Computed values

ScAuGe (P63mc), Pt substituting for Au, 1 in 12 by MACE-MPA-0 (machine-learned potential) → substitution energy -1.1 eV
Ta2O5 (Cmmm, no. 65), substitutional Nb impurity at the Ta site (Nb_Ta), sublattice concentration 1/8 by DFT-PBE (remark: doubtful: it includes the strain energy of another functional's geometry) → substitution energy 0.7 eV
InGaSe2 (R3m, no. 160), substitutional Hg impurity at the Ga site (Hg_Ga), sublattice concentration 1/7 by optB88-vdW (remark: doubtful: it includes the strain energy of another functional's geometry) → substitution energy 0.8 eV
Pt2GeSi (Pmc21, no. 26), substitutional Zn impurity at the Si site (Zn_Si), sublattice concentration 1/8 by DFT-PBE → substitution energy -0.3 eV
TaSiC2 (P3m1, no. 156), substitutional As impurity at the C site (As_C) (next to 4 Ta), sublattice concentration 1/16 by DFT-r2SCAN (remark: doubtful: it includes the strain energy of another functional's geometry) → substitution energy 2.0 eV
Ge3Si5 (R3m, no. 160), substitutional Sb impurity at the Ge site (Sb_Ge) (site 3 of 3), sublattice concentration 1/12 by PW91 (remark: doubtful: it includes the strain energy of another functional's geometry) → substitution energy 1.0 eV
half-Heusler ScNiSb (F-43m, no. 216), substitutional Pb impurity at the Sb site (Pb_Sb), sublattice concentration 1/8 by DFT (LDA) (remark: doubtful: it includes the strain energy of another functional's geometry) → substitution energy 1.6 eV
Mg6S2Se3Te (P3m1), Br substituting for Se (site 1 of 3), 1 in 12 by DFT-r2SCAN → substitution energy 1.9 eV
HfZrSi2O8 (I-4m2), Ge substituting for Si (site 2 of 2), 1 in 8 by DFT-PBEsol → substitution energy 3.8 eV
YInAlN3 (P3m1, no. 156), substitutional Zn impurity at the Al site (Zn_Al), sublattice concentration 1/9 by PET-OMat-S (machine-learned potential) → substitution energy 2.6 eV
LaBi2FeO6 (R3, no. 146), substitutional Ge impurity at the Bi site (Ge_Bi) (6-fold site), sublattice concentration 1/6 by DFT-PBEsol → substitution energy 0.2 eV
Mg2Zn3Te5 (R3m, no. 160), substitutional As impurity at the Te site (As_Te) (site 4 of 5), sublattice concentration 1/20 by PET-OMAD-S (machine-learned potential) → substitution energy 1.4 eV
Zr2Ta5C7 (C2/m), P substituting for C (site 3 of 4), 1 in 21 by DFT-PBE → substitution energy 1.4 eV
Mg3Au (P63/mmc), Ga substituting for Au, 1 in 8 by DFT-PBE → substitution energy 1.1 eV
Hf2TiMoSi4 (Pm, no. 6), substitutional Al impurity at the Si site (Al_Si) (site 4 of 4), sublattice concentration 1/16 by SevenNet-l3i5 (machine-learned potential) → substitution energy 0.8 eV
HfPtSe2Te2 (P3m1, no. 156), substitutional Sb impurity at the Te site (Sb_Te) (next to 3 Pt), sublattice concentration 1/8 by rVV10 → substitution energy 0.3 eV
Sn2S3Se (Ima2), Al substituting for Sn (next to 5 S and 1 Se), 1 in 8 by SevenNet-l3i5 (machine-learned potential) → substitution energy -1.0 eV
YSc2N3 (Cmcm, no. 63), substitutional O impurity at the N site (O_N) (next to 5 Sc and 1 Y), sublattice concentration 1/12 by DFT-PBEsol (remark: doubtful: it includes the strain energy of another functional's geometry) → substitution energy -3.2 eV
Sc4InN5 (C2/m, no. 12), substitutional C impurity at the N site (C_N) (next to 2 In and 4 Sc), sublattice concentration 1/15 by optB88-vdW (remark: doubtful: it includes the strain energy of another functional's geometry) → substitution energy 4.1 eV
Sn2Si3Ge5 (Cm), As substituting for Ge (site 2 of 5), 1 in 15 by PET-OMAD-S (machine-learned potential) → substitution energy 0.4 eV
Ca2Cd2AlAs (P-6), Ge substituting for As (next to 3 Ca and 6 Cd), 1 in 6 by PET-OMAD-S (machine-learned potential) → substitution energy 0.4 eV
ZrSSe (P3m1), Cl substituting for Se, 1 in 9 by r2SCAN+D3(BJ)-ATM → substitution energy -0.7 eV
H4CoO2Cl2 (C2/m, no. 12), substitutional Fe impurity at the Co site (Fe_Co), sublattice concentration 1/4 by WC (remark: doubtful: it includes the strain energy of another functional's geometry) → substitution energy -0.4 eV
Mo4SeTe7 (P3m1, no. 156), substitutional I impurity at the Te site (I_Te) (site 3 of 7), sublattice concentration 1/21 by DFT (LDA) (remark: doubtful: it includes the strain energy of another functional's geometry) → substitution energy 0.1 eV
Cd2Zn3O5 (Cm), N substituting for O (site 2 of 5), 1 in 15 by MACE-MPA-0+D3(BJ) (machine-learned potential) → substitution energy 4.2 eV
KMo2AgC2 (P-6m2, no. 187), substitutional Cu impurity at the Ag site (Cu_Ag), sublattice concentration 1/4 by RPBE (remark: doubtful: it includes the strain energy of another functional's geometry) → substitution energy 0.2 eV
FeSi-type RuSi (P213, no. 198), substitutional Ge impurity at the Si site (Ge_Si), sublattice concentration 1/16 by DFT-PBEsol → substitution energy 0.9 eV
In2GaAs2Sb (P3m1, no. 156), substitutional Si impurity at the As site (Si_As) (next to 4 In), sublattice concentration 1/8 by SevenNet-0 (machine-learned potential) → substitution energy 0.9 eV
Mg4SnGe (P4/mmm, no. 123), substitutional N impurity at the Ge site (N_Ge), sublattice concentration 1/4 by PET-OMat-S (machine-learned potential) → substitution energy 1.3 eV
In3GaTe2Se2 (P3m1, no. 156), substitutional P impurity at the Se site (P_Se) (next to 3 Ga), sublattice concentration 1/8 by PBEsol+D3 (remark: doubtful: it includes the strain energy of another functional's geometry) → substitution energy 1.2 eV
hexagonal La2O3 (P-3m1, no. 164), substitutional Y impurity at the La site (Y_La), sublattice concentration 1/12 by PET-OMat-S (machine-learned potential) → substitution energy 0.0 eV
In2PAs (P3m1, no. 156), substitutional Sn impurity at the In site (Sn_In) (next to 3 As and 1 P), sublattice concentration 1/18 by DFT-PBE (remark: doubtful) → substitution energy 0.6 eV